DFT results

crystal	symmetry	system	theory	remark	result
YGa3	Pm-3m	fixed YAl3 cell	PBEsol+SOC	-	density of states within about 0.2 eV of the Fermi level 0.408 states/eV per atom; mean Fermi velocity 7.564 10⁵ m/s
GaNb2AsS4	P-3m1	-	LAK	doubtful	density of states within about 0.2 eV of the Fermi level 0.362 states/eV per atom